Task: estimate the CCSD(T)//ωB97X-D3(BJ) result for the gas-phase oxidative addition of HF to RhCl(PF3) to form RhHClF(PF3) (remark: the same calculation in ωB97M-V missed its lab check on transition metals' reaction enthalpies).
Answer: heat of reaction ΔH at 298 K -49.9 kJ mol⁻¹

Q: What does PW6B95-D3(BJ)//ωB97X-D3(BJ) give for the protolytic cleavage of a ligand from ReF6 by (CH3)3CNH2 yielding Re((CH3)3CNH)F5 and HF in the gas phase (remark: the same calculation in ωB97M-V missed its lab check on transition metals' reaction enthalpies; strong spin-orbit coupling is left out)?
A: The heat of reaction ΔH at 298 K is -61.9 kJ mol⁻¹.

Q: What does PW6B95-D3(BJ)//ωB97X-D3(BJ) give for the protolytic cleavage of a ligand from ScBr3 by (CH3)2NNH2 yielding Sc(CH3N(CH3)NH)Br2 and HBr in the gas phase (remark: the same calculation in ωB97M-V missed its lab check on transition metals' reaction enthalpies)?
A: The heat of reaction ΔH at 298 K is 10.0 kJ mol⁻¹.

Q: What does PW6B95-D3(BJ)//ωB97X-D3(BJ) give for the gas-phase protolysis VOCl3 + (CH3)3CNH2 → VO((CH3)3CNH)Cl2 + HCl (remark: the same calculation in ωB97M-V missed its lab check on transition metals' reaction enthalpies)?
A: The heat of reaction ΔH at 298 K is -4.4 kJ mol⁻¹.

Q: What does PBE0-D3(BJ)//ωB97X-D3(BJ) give for the gas-phase protolysis Ti(N(CH3)2)2Cl2 + HCOOH → Ti(N(CH3)2)2(HCOO)Cl + HCl (remark: the same calculation in ωB97M-V missed its lab check on transition metals' reaction enthalpies)?
A: The heat of reaction ΔH at 298 K is 20.3 kJ mol⁻¹.

Q: What does ωB97M-V//ωB97X-D3(BJ) give for the ligand-exchange pathway from NbH2F3 + BH3 to NbH3F2 + BH2F in the gas phase (remark: not checked against measurements)?
A: The heat of reaction ΔH at 298 K is -27.1 kJ mol⁻¹, the ΔG_rxn (100 °C, 1 bar) is -32.2 kJ mol⁻¹, the ΔG_rxn (200 °C, 1 bar) is -33.5 kJ mol⁻¹, the ΔG_rxn (300 °C, 1 bar) is -34.8 kJ mol⁻¹ and the ΔG_rxn (400 °C, 1 bar) is -36.0 kJ mol⁻¹.

Task: estimate the PBE0-D3(BJ)//ωB97X-D3(BJ) result for the gas-phase reaction Al(CH3O)F2 + CH3OH → Al(CH3O)2F + HF.
Answer: heat of reaction ΔH at 298 K 43.7 kJ mol⁻¹

Task: estimate the PBE0-D3(BJ)//ωB97X-D3(BJ) result for the ligand-exchange pathway from Ni(CH2CHCH2)2 + GeH4 to NiH(CH2CHCH2) + GeH3CH2CHCH2 in the gas phase (remark: not checked against measurements).
Answer: heat of reaction ΔH at 298 K 153.6 kJ mol⁻¹

Q: What does r2SCAN-D4//ωB97X-D3(BJ) give for the bimolecular gas-phase O-transfer step from Pt(CH3)2(CO) + N2O to PtO(CH3)2(CO) + N2 (remark: the same calculation in ωB97M-V missed its lab check on transition metals' reaction enthalpies)?
A: The heat of reaction ΔH at 298 K is -58.0 kJ mol⁻¹.

Task: estimate the r2SCAN-D4//ωB97X-D3(BJ) result for the gas-phase ligand exchange Ti(CH3)2CpCl + Al(CH3)3 → Ti(CH3)3Cp + Al(CH3)2Cl (remark: not checked against measurements).
Answer: heat of reaction ΔH at 298 K 34.5 kJ mol⁻¹

Q: What does PBE0-D3(BJ)//ωB97X-D3(BJ) give for the gas-phase reaction Sn(CH3O)3(CH3) + CH3OH → Sn(CH3O)4 + CH4?
A: The heat of reaction ΔH at 298 K is -17.6 kJ mol⁻¹.

Q: What does CCSD(T)//ωB97X-D3(BJ) give for the gas-phase reaction ZrCl4 + HBr → ZrBrCl3 + HCl (remark: the same calculation in ωB97M-V missed its lab check on transition metals' reaction enthalpies)?
A: The heat of reaction ΔH at 298 K is -1.9 kJ mol⁻¹.

Task: estimate the r2SCAN-D4//ωB97X-D3(BJ) result for the ligand-exchange pathway from HfH2(CH3O)2 + AlH3 to HfH3(CH3O) + AlH2(CH3O) in the gas phase (remark: not checked against measurements).
Answer: heat of reaction ΔH at 298 K 68.6 kJ mol⁻¹

Task: estimate the PW6B95-D3(BJ)//ωB97X-D3(BJ) result for the gas-phase oxidative addition RhCl3 + Cl2 → RhCl5 (remark: the same calculation in ωB97M-V missed its lab check on transition metals' reaction enthalpies; a ground state's spin is unsure; the path may end in a higher isomer of the product).
Answer: heat of reaction ΔH at 298 K -37.7 kJ mol⁻¹

Task: estimate the r2SCAN-D4//ωB97X-D3(BJ) result for the ligand-exchange pathway from RuH2Cl2 + AlH3 to RuH3Cl + AlH2Cl in the gas phase (remark: not checked against measurements; a species has a lower, rearranged form; a species is a high-lying singlet, not what would really form).
Answer: heat of reaction ΔH at 298 K -21.3 kJ mol⁻¹

Task: estimate the ωB97M-V//ωB97X-D3(BJ) result for the gas-phase abstraction Mo((CH3)3CN)2Cl2 + OH → Mo(CH3C(CH2)(CH3)N)((CH3)3CN)Cl2 + H2O (remark: this method missed its lab check on transition metals' reaction enthalpies; a species has a lower, rearranged form).
Answer: heat of reaction ΔH at 298 K -61.0 kJ mol⁻¹, ΔG_rxn (100 °C, 1 bar) -68.1 kJ mol⁻¹, ΔG_rxn (200 °C, 1 bar) -70.1 kJ mol⁻¹, ΔG_rxn (300 °C, 1 bar) -72.3 kJ mol⁻¹ and ΔG_rxn (400 °C, 1 bar) -74.5 kJ mol⁻¹